Within GGA-PBEsol, CaAg4P2 (space group Cmmm) is found to have a N(E) within ~0.2 eV of E_F of 0.247 states/eV per atom. Within LDA, Ni3Au3Ga2 (space group Pmmm) is found to have a N(E) within ~0.2 eV of E_F of 0.468 states/eV per atom. Cr8Co (space group I4/mmm) (+3% biaxial strain in the (001) plane) was studied in GGA-PBEsol, where its N(E) within ~0.2 eV of E_F equals 1.013 states/eV per atom, its spin polarisation near the Fermi level equals 14.27 %, its largest single-site spin moment (m_max) equals 1.354 μB, its energy difference ΔE with respect to the unstrained lattice equals 29.84 meV/atom and its mean in-plane stress (negative in compression) equals 13.96 GPa. Within rMS-RPBEl, Ta3TiC2Pb2 (space group P3m1) (on the lattice of Ta3TiC2Ge2) is found to have a N(E) within ~0.2 eV of E_F of 0.339 states/eV per atom. Within rev-vdW-DF2, PdSi2V2 (space group P4/mbm) is found to have a N(E) within ~0.2 eV of E_F of 0.860 states/eV per atom. ordered Cd0.75Hg0.25S0.75Se0.25 (space group P4/mmm) was studied in SOGGA, where its N(E) within ~0.2 eV of E_F equals 0.168 states/eV per atom. GeLaPZn2 (space group Cmcm) was studied in r²SCAN, where its N(E) within ~0.2 eV of E_F equals 0.206 states/eV per atom. Within LAK, FeGe2Sc2Sn4 (space group I4/mmm) (remark: doubtful) is found to have a N(E) within ~0.2 eV of E_F of 0.190 states/eV per atom. AgSbTe2 (space group Amm2) was studied in mBEEF, where its N(E) within ~0.2 eV of E_F equals 0.401 states/eV per atom and its mean Fermi speed equals 7.098 10⁵ m/s. Within GGA-PBEsol, D022 VAl3 (space group I4/mmm) (+1.2% shear strain between [100] and [001]) is found to have a N(E) within ~0.2 eV of E_F of 0.255 states/eV per atom, a mean Fermi speed of 1.995 10⁵ m/s, an energy difference ΔE with respect to the unstrained lattice of 0.692 meV/atom and a shear stress of 1.275 GPa. AlCuNi2 (space group P4/mmm) was studied in HISS, where its N(E) within ~0.2 eV of E_F equals 0.163 states/eV per atom, its mean Fermi speed equals 7.209 10⁵ m/s, its isotropic shear modulus μ (Hill approximation) equals 76.07 GPa, its polycrystalline Young's modulus (Hill) equals 200.1 GPa, its C11 equals 264.6 GPa and its C12 equals 102.0 GPa. ordered W0.5Mo0.5IrNi2 (space group Amm2) was studied in optB88-vdW, where its N(E) within ~0.2 eV of E_F equals 0.836 states/eV per atom.